DFT results

We ran ωB97M-V/SMD//B3LYP-D4 with 12 explicit outer waters on the aqueous half-reaction [WO2F3(H2O)]⁻ + H⁺ + e⁻ ⇌ [WOF3(OH)(H2O)]⁻ (remark: the method's mean absolute error on like measurements is 0.19 V) and found that its standard reduction potential on the SHE scale is -0.32 V.
When the band of the Si-O stretch of O bonded to Hf and Si (mixed with the Hf-O stretch of O bonded to Hf and Si; motion of the slab's own bonds; one mode per cell) at the reacting site after the step O-HfCl3* + glycol → O-HfCl2(OCH2CH2OH)* + HCl (earlier: HfCl4 binds at O-H and loses Cl as HCl) on alpha-cristobalite SiO2 (101) surface carrying 4.9 × 10¹⁴ single silanols/cm² (cell area 1.6 nm²) is calculated with r²SCAN+rVV10 (remark: not checked against measurements; the product may have lower forms), the infrared intensity per cell for polarization perpendicular to the surface is 290 km/mol.
When an O atom (bonded to 1 In, 1 Ga and 2 Zn; 3.36 Å from the defect) at an O vacancy (charge +2; the missing O was bonded to 2 In and 1 Ga; nearest metals Ga at 2.3 Å, In at 2.5 Å, In at 2.6 Å, Zn at 2.9 Å and In at 3.1 Å) in amorphous In-Ga-Zn oxide (In:Ga:Zn = 3:2:1) is calculated with LAK on r²SCAN geometries (remark: such values missed their lab check; a learned potential made the glass), the electric quadrupole coupling constant C_Q of the O-17 nucleus is -2.83 MHz.
We ran LC-ωPBE-D3(BJ)/SMD//B3LYP-D4 with no outer waters on aqueous complex formation ([Hf(H3SiO4)(OH)(H2O)5]^2+ + H4SiO4 = [Hf(H3SiO4)2(H2O)6]^2+) (ligand, in any protonation state: silicate) (remark: not checked against measurements, and ωB97M-V/SMD's mean absolute error on binding constants is 9.3 log units) and found that its logarithmic equilibrium constant log K at 25 °C is 0.6.